Computed values

[GGA-PBEsol] tetragonal Fe5 Ni4 Pt1 [No. 123]: density of states within about 0.2 eV of the Fermi energy = 0.652 states/eV per atom, DOS spin polarization near E_F = -44.48 %, max. atomic spin moment m_s = 2.640 Bohr magnetons
[GGA-PBE] Ni4AgCuSn2 [R-3m], +2.25% uniaxial strain along [0001]: density of states within about 0.2 eV of the Fermi energy = 0.586 states/eV per atom, E_strained − E_unstrained = 3.842 meV/atom, σ (uniaxial, tension positive) = 3.449 GPa
[LDA] cubic Fe1 Mn1 Ni6 [No. 225]: density of states within about 0.2 eV of the Fermi energy = 0.888 states/eV per atom, DOS spin polarization near E_F = -20.96 %, max. atomic spin moment m_s = 2.914 Bohr magnetons
[GGA-PBE] trigonal Mo1 Nb1 W1 [No. 156], under biaxial strain of -1% in the (0001) plane (remark: doubtful: the average over energy may be far from the value at the Fermi level itself, and can even change the other way): density of states within about 0.2 eV of the Fermi energy = 0.489 states/eV per atom